DFT results

[PBEsol + defect scattering theory] dinickel silicide (space group Pnma, No. 62), Al on the Ni site, Ni (4c), 1NN: Si, 2.29 Å (remark: not checked against measurements): orientationally averaged specific residual resistivity (dilute limit) = 14.9 μΩ cm per at.%
[PBEsol + defect scattering theory] TiAl2 (space group Cmmm, No. 65), Cl on the Al site, 2b Al sublattice, a axis shorter than b axis (remark: not checked against measurements): orientationally averaged specific residual resistivity (dilute limit) = 32.1 μΩ cm per at.%
[LAK + defect scattering theory] HfSi2 (space group Cmcm), interstitial N (remark: not checked against measurements): orientationally averaged specific residual resistivity (dilute limit) = 42.2 μΩ cm per at.%
[PBEsol + defect scattering theory] cobalt monosilicide (space group P2_13, No. 198), off-center H on Si's site (remark: not checked against measurements; only the initial slope, as a whole at.% may add far less; may not be converged with the cell's size; it's magnetic in only some functionals): Δρ0/c in the dilute limit = 988 μΩ cm per at.%